Calculated properties

| Compound | Symmetry | Theory | Formation energy [eV per atom] |
|---|---|---|---|
| orthorhombic KRbO2 | Imm2, orthorhombic | MACE-MPA-0 (machine-learned potential) | -1.15 |
| orthorhombic VWIrNi | Pmmm, orthorhombic | DFT-PBEsol | -0.27 |